crystal; system; method; remark; q_C (IAO, ground state) [e]
4H-SiC/SiO₂ heterostructure formed on the polar faces (model no. 2); "C atom (bonded to 4 Si at 1.85 to 1.89 Å; 0.7 Å into the 4H-SiC from the interface at the C face (000-1) of 4H-SiC) in a stack"; hybrid DFT (HSE06); one small model of the interface; -1.11